First-principles data

Within HSE06 on r2SCAN geometries, a Ga atom (bonded to 4 O; 3.25 Å from the defect) at an O vacancy (charge 0; the missing O was bonded to 2 Ga and 1 Zn; nearest metals Ga at 1.6 Å, Ga at 1.7 Å, Zn at 2.6 Å, Ga at 3.3 Å and Zn at 3.5 Å) in amorphous InGaZnO4 of low density (5.24 g/cm³) (remark: such values missed their lab check; a learned potential made the glass) is found to have a ⁷¹Ga quadrupolar coupling constant C_Q of 12.9 MHz. A Ga atom (bonded to 4 O at 1.80 to 1.89 Å) (the higher in coupling of 2 such) in a-Ga-Zn-O (cation ratio Ga:Zn = 5:1) (no defects, quench #2) was studied in r2SCAN with semicore states (remark: such values missed their lab check; a learned potential made the glass), where its ⁷¹Ga quadrupolar coupling constant C_Q equals -16.3 MHz. A Ga atom (bonded to 4 O; 3.73 Å from the defect) at interstitial H (charge -1; as H on metal; nearest metals Zn at 1.6 Å, In at 2.0 Å, Zn at 3.0 Å, Ga at 3.1 Å and Zn at 3.2 Å) in a-In–Ga–Zn–O with cation ratio In:Ga:Zn = 5:1:6 was studied in r2SCAN (remark: such values missed their lab check; a learned potential made the glass; usually not the lowest form at this charge), where its ⁷¹Ga quadrupolar coupling constant C_Q equals 22.4 MHz and its electric field gradient asymmetry parameter equals 0.38. A Ga atom (bonded to 4 O at 1.82 to 1.87 Å) (the lower in coupling of 2 such) in a-In–Ga–Zn–O with cation ratio In:Ga:Zn = 1:2:1 (no defects, quench #4) was studied in LAK on r2SCAN geometries (remark: such values missed their lab check; a learned potential made the glass), where its ⁷¹Ga quadrupolar coupling constant C_Q equals -17.4 MHz. Within LAK on r2SCAN geometries, a Ga atom (neighbours O at 1.89, 1.91, 1.97 and 2.07 Å; H at 1.60 Å; nearest metal Ga at 2.93 Å; 1.6 Å from the defect) at an O vacancy holding two H (charge 0; as two H on metals; the missing O was bonded to 3 Ga; nearest metals Ga at 1.7 Å, Ga at 1.9 Å, Ga at 2.1 Å, Ga at 2.9 Å and Ga at 3.2 Å) in amorphous form of Ga2O3 (remark: such values missed their lab check; a learned potential made the glass) is found to have a ⁷¹Ga quadrupolar coupling constant C_Q of -19.2 MHz and an electric field gradient asymmetry parameter of 0.48. Within r2SCAN, a Ga atom (bonded to 6 O at 1.95 to 2.05 Å) in amorphous In-Ga-Zn oxide (In:Ga:Zn = 2:2:1) (defect-free, quenched sample 7) (remark: such values missed their lab check; a learned potential made the glass; the sign means little, as η is near 1) is found to have a ⁷¹Ga quadrupolar coupling constant C_Q of -5.1 MHz and an electric field gradient asymmetry parameter of 0.95. A Ga atom (bonded to 4 O; 2.32 Å from the defect) at an O vacancy (charge +2; the missing O was bonded to 1 In and 2 Ga; nearest metals In at 2.1 Å, Ga at 2.3 Å, Ga at 2.5 Å, Ga at 2.6 Å and Ga at 3.5 Å) in amorphous In-Ga-Zn oxide (In:Ga:Zn = 2:3:1) was studied in HSE06 on r2SCAN geometries (remark: such values missed their lab check; a learned potential made the glass; the sign means little, as η is near 1), where its ⁷¹Ga quadrupolar coupling constant C_Q equals 16.8 MHz. Within r2SCAN, a Ga atom (with a share of the trapped electrons; neighbours O at 1.85, 1.89 and 1.92 Å; nearest metal In at 2.69 Å; 1.4 Å from the defect) at an O vacancy (charge 0; the missing O was bonded to 3 In and 1 Ga; nearest metals Ga at 1.4 Å, In at 1.8 Å, In at 2.3 Å, In at 2.9 Å and Ga at 3.7 Å) in a-In–Ga–Zn–O with cation ratio In:Ga:Zn = 3:2:1 (remark: such values missed their lab check; a learned potential made the glass; the structure isn't a minimum in HSE06) is found to have a ⁷¹Ga quadrupolar coupling constant C_Q of -14.7 MHz and an electric field gradient asymmetry parameter of 0.43.